Crystal & Symmetry & Case & Functional & Remark & Surface energy σ [J/m²] \\
\hline
ZnMgO$_{2}$ & #166 & (10$\bar{1}$0)-oriented surface, 4.3 Å slab & GGA-PBE & doubtful: it includes the strain energy of another functional's geometry & 1.9 \\